DFT-r2SCAN gives Ru migration by the vacancy mechanism in Ta (space group Im-3m) (on Ta's site, paired with a vacancy of Ta) a Bader charge of Ru (at the transition state) of -1.16 e, a magnetic moment of Ru (at the transition state) of 0.0 μB, a relaxation volume (at the transition state) of -11.5 Å³ and a shortest Ru-Ta distance (at the transition state) of 2.71 Å.

r²SCAN+rVV10//rev-vdW-DF2 gives P2 adsorbed on Ru(10-15) (remark: the same calculation in rev-vdW-DF2 missed its lab check; some starts fell apart, so it may be short-lived) a formation energy (against PH3(g) and H2(g)) of -4.43 eV.

r²SCAN+rVV10 predicts that one H2 molecule in low-density amorphous SiO2 (static, min.-energy site, 1 cell, d(center–nearest atom) = 3.14 Å in pristine glass, min. contact d(H···O) = 2.87 Å) (remark: the glass is a bond-switching model) has a Bader charge of the molecule of 0.00 e, a bond length in the molecule of 0.746 Å, a largest displacement of an atom of the glass of 0.10 Å and a strain energy of the glass of 0.00 eV.

PBEsol ΔSCF on HSE06 geometries predicts that an O atom (bonded to 1 Si at 1.53 Å; 0.0 Å from the defect's centre; 5.5 Å into the amorphous SiO2 from the interface) at an O dangling bond (backed by one Si) (charge -1; 5.5 Å into the amorphous SiO2 from the interface) in a stack of SiO2 on Si(001) under 1.5% biaxial tension (remark: atoms' shifts narrowly missed their lab check; one small model of the interface) has a core-level O 1s binding-energy shift (relative to the same atom without the defect) of -4.85 eV, an initial-state part of the O 1s shift (relative to the same atom without the defect) of -3.97 eV and a final-state (screening) part of the O 1s shift (relative to the same atom without the defect) of -0.88 eV.

DFT-HSE06 predicts that a substitutional titanium impurity at the silicon site in 4H-carborundum (site 2a, first coordination shell 4 × C, average site–C distance 1.88 Å) has a distance from the Ti atom to its nearest neighbour, C (charge -1) of 2.02 Å and a displacement of the Ti atom from the lattice site (charge -1) of 0.12 Å.

RPBE//rev-vdW-DF2 gives the reaction C2H6* → C2H5* + H* on Al/Rh-terminated RhAl(110) an energy of the transition state relative to the gas-phase reactant of 1.19 eV.

DFT-PBEsol predicts that perovskite NaTaO3 ((001) film at +3% biaxial strain, space group Cc, pseudocubic axes a ≤ b) (remark: not checked against measurements) has a mean polar displacement of Ta along a of 0.110 Å, a mean polar displacement of Ta along b of 0.110 Å and a mean polar displacement of Ta along c of 0.001 Å.

ωB97M-V//ωB97X-D3(BJ) predicts that the gas-phase reaction WF6 + Si(NH2)3 → WF5 + SiF(NH2)3 (second reactant: a molecular model of a K centre, which is a threefold Si with an unpaired electron; surface modeled: silicon nitride) (remark: not checked against measurements; the pair has a much lower bound form, so the molecule may stay on the site instead; strong spin-orbit coupling is left out) has a reaction enthalpy at 298 K of -202.8 kJ/mol, a Gibbs energy of reaction at 100 °C and 1 bar of -214.7 kJ/mol, a Gibbs energy of reaction at 200 °C and 1 bar of -217.5 kJ/mol, a Gibbs energy of reaction at 300 °C and 1 bar of -220.3 kJ/mol and a Gibbs energy of reaction at 400 °C and 1 bar of -222.9 kJ/mol.

RPBE on rescaled rev-vdW-DF2 geometries gives Mo_Al in CuAl2(001) (θ phase, Al termination, depth 2.3 Å) (remark: the same calculation in rev-vdW-DF2 missed its lab check on pure metals) a substitution energy (Mo taken from solid Mo, Al returned to solid Al) of 0.92 eV and a segregation energy (from the like site 4.7 Å deep, negative if this site is favored) of 0.24 eV.

DFT-r2SCAN gives an O atom (bonded to 1 In, 1 Ga and 2 Zn; 3.83 Å from the defect) at interstitial H (charge -1; as H on metal; nearest metals Zn at 1.7 Å, Zn at 1.9 Å, In at 2.2 Å, Zn at 2.7 Å and Ga at 3.5 Å) in amorphous In-Ga-Zn oxide (In:Ga:Zn = 1:1:2) (remark: such values missed their lab check; a learned potential made the glass; usually not the lowest form at this charge) a quadrupole coupling C_Q of ¹⁷O of 2.98 MHz and a field-gradient asymmetry η of 0.60.

DFT-r2SCAN gives interstitial Si in Ti5Si3 (space group P63/mcm) a relaxation volume (192-site supercell) of 12.6 Å³ and a distance from the defect atom to the nearest Ti atom of 2.41 Å.

PBE0-D3(BJ)//ωB97X-D3(BJ) predicts that gaseous AlCl2(OMe) (name: dichloro(methoxo)aluminium) (remark: not checked against measurements) has a vertical ionization energy of 10.80 eV, an adiabatic ionization energy of 10.09 eV, an adiabatic electron affinity of 1.03 eV and an anion vertical detachment energy of 2.51 eV.

CCSD(T)//ωB97X-D3(BJ) gives the gas-phase silylation Al(CH3CH(CH3)O)(CH3)2 + SiH4 → Al(SiH3)(CH3)2 + CH3CH(CH3)OH (remark: not checked against measurements) a reaction enthalpy at 298 K of 146.3 kJ/mol.

ωB97M-V/SMD//B3LYP-D4 with 12 explicit outer waters plus a DLPNO-CCSD(T) correction found without them gives the loss of H⁺ from [TaF(OH)5]⁻ to give [TaOF(OH)4]²⁻ in aqueous solution (remark: the same calculation in ωB97M-V/SMD missed its lab check; the method's mean absolute error on like measurements is 1.9 log units) a pKa at 25 °C of 4.0.

harmonic transition-state theory on optB88-vdW//rev-vdW-DF2 predicts that Al(C2H5)3F(ads) → Al(C2H5)2F(ads) + C2H5(ads) on γ-TiAl(110) with Al termination (remark: the same calculation in rev-vdW-DF2 missed its lab check on barriers) has a log10 of the forward rate constant in s⁻¹ (200 °C) of 4.4, a log10 of the forward rate constant in s⁻¹ (300 °C) of 5.7, a log10 of the forward rate constant in s⁻¹ (400 °C) of 6.6 and a log10 of the backward rate constant in s⁻¹ (300 °C, per site at unit coverages) of 4.6.

transition-state theory on r²SCAN+rVV10 (no better than guessing on published processes) gives the initial uptake of tetrakis(ethylmethylamido)hafnium after the inhibitor (dimethylamino)trimethylsilane (100 Pa; a full layer wherever it stays) on bare copper(111) versus amorphous SiO2, OH coverage 4.1 nm⁻² (precursor pressure of 10 Pa) (remark: this method missed its lab check on sticking probabilities; first steps on ideal surfaces, not a film's selectivity; one patch of a glass that a learned potential made; the slab has a lower form; this approach missed its lab check on selectivity; uptake on Cu(111) may be too high; uptake on SiO2 may be too high) a log10 of the uptake rate on Cu(111) over that on SiO2 (150 °C) of 26.0 and a log10 of the uptake rate on Cu(111) over that on SiO2 (250 °C) of 23.3.

RPBE + transition-state theory with r²SCAN vibrations predicts that interstitial Ca in CaSi2 (space group R-3m) (remark: the same calculation in r2SCAN missed its lab check on diffusion in compounds; a lower path may exist) has a log10 of the defect's own diffusion coefficient in cm²/s at 300 °C (along c) of -18.8.

DD-PBE0 on HSE06 geometries predicts that the carbon-vacancy pair (C_O–V_O) in ordered Hf0.5Zr0.5O2 (space group No. 7) (polar orthorhombic phase, Hf and Zr in alternate (001) planes, charge +1, spin 1/2, on the O site with 2 Hf and 2 Zr at a mean 2.19 Å and the O site with 2 Hf and 2 Zr at a mean 2.19 Å, about C1 symmetry, nucleus: C with 2 Hf at 2.15 to 2.19 Å and 2 Zr at 2.32 to 2.45 Å, part of the defect and with the most spin) (remark: this charge is never the stable one) has an isotropic ¹³C hyperfine coupling a of 36.1 MHz, an axial ¹³C hyperfine coupling b (A∥ = a + 2b) of 56.9 MHz and a net spin on the atom (in its Voronoi cell) of 0.682 electrons.

DFT-r2SCAN predicts that an O atom (bonded to 1 In, 1 Ga and 1 Zn; 3.44 Å from the defect) at an O vacancy (charge +2; the missing O was bonded to 1 In, 2 Ga and 1 Zn; nearest metals Ga at 2.1 Å, In at 2.2 Å, Ga at 2.3 Å, Zn at 2.4 Å and Ga at 3.6 Å) in a-InGaZnO4 model prepared by cooling at 270 K/ps (remark: not checked against measurements; a learned potential made the glass; without the cell's charged background, about 0.2 eV higher per unit of positive charge; with the core hole its sign may differ) has an initial-state O 1s binding-energy shift (relative to its element's mean in the defect-free film) of 0.22 eV and an initial-state O 1s binding-energy shift (relative to the same atom without the defect) of 0.42 eV.

vdW-DF2 predicts that Ga(CH3)3 on the clean Ni (111) face (coverage 1.20 per nm², reacted: split into GaCH3 (on Ni) and 2 × CH3 (on Ni), 2 Ga-C bonds opened) has a shortest bond from adsorbate Ga to surface Ni of 2.42 Å.

LAK on r²SCAN geometries gives an In atom (bonded to 6 O; 2.53 Å from the defect) at interstitial H (charge -1; as a hydroxyl; nearest metals Zn at 2.4 Å, In at 2.5 Å, Zn at 2.7 Å, Zn at 2.7 Å and In at 2.9 Å) in a-In–Ga–Zn–O with cation ratio In:Ga:Zn = 2:1:2 (remark: such values missed their lab check, which had only other elements; a learned potential made the glass; metals trap two of the electrons, and in HSE06 such forms are almost never as stable as charge +1; includes a lasting rearrangement of the glass) a quadrupole coupling C_Q of ¹¹⁵In of -234 MHz.

scalar-relativistic PBE0 gives an isolated system of one neutral neon atom and one neutral magnesium atom (lowest electronic state found, classical scattering, repulsive part of the potential, vs. center-of-mass energy) (remark: not checked against measurements) a momentum-transfer cross section (at 100 eV) of 2.27 Å², a momentum-transfer cross section (at 300 eV) of 1.15 Å², a momentum-transfer cross section (at 1000 eV) of 0.464 Å² and a momentum-transfer cross section (at 3000 eV) of 0.185 Å².

PW6B95-D3(BJ)//ωB97X-D3(BJ) predicts that an intermediate minimum on the potential energy surface for the gas-phase ligand exchange AlF3 + TiCl4 → AlClF2 + TiCl3F (on the singlet surface, new bonds made with the old ones still present) (remark: not checked against measurements) has an enthalpy at 298 K relative to the separated reactants of -93.4 kJ/mol.

rev-vdW-DF2 gives atomic O adsorbed on bare W(110) (coverage 0.88 per nm²) a shortest bond from adsorbate O to surface W of 2.05 Å.